Computed values

We ran PBE on Ag2Sn3 (space group P-3m1) (-2% uniaxial strain along [11-20]) (remark: doubtful) and found that its E(ε) − E(0) is 1.080 meV per atom.